First-principles data

| compound | symmetry | theory | theoretical energy gap [eV] |
|---|---|---|---|
| In2PAs | No. 160 | HSE | 0.8 |
| SnV | No. 139 | HSE | 0.0 |